Formula & Case & Functional & Remark & Result \\
\hline
amorphous oxide of In and Ga in the atomic ratio 2:1 & Ga atom (bonded to 6 O; 3.74 Å from the defect) at an O vacancy holding two H (charge +2; as one H on metal and a hydroxyl; the missing O was bonded to 2 In and 2 Ga; nearest metals Ga at 1.9 Å, In at 2.2 Å, In at 2.3 Å, Ga at 3.3 Å and Ga at 3.5 Å) & HSE06 on r²SCAN geometries & such values missed their lab check; a learned potential made the glass & ⁷¹Ga quadrupolar coupling constant C_Q -20.8 MHz \\
amorphous oxide of Ga and Zn in the atomic ratio 1:1 & Ga atom (bonded to 4 O; 2.84 Å from the defect) at interstitial H (charge -1; as H on metal; nearest metals Zn at 1.6 Å, Zn at 1.8 Å, Ga at 2.8 Å, Zn at 2.9 Å and Zn at 2.9 Å) & r2SCAN & such values missed their lab check; a learned potential made the glass; usually not the lowest form at this charge & ⁷¹Ga quadrupolar coupling constant C_Q 17.8 MHz; EFG asymmetry parameter η 0.76 \\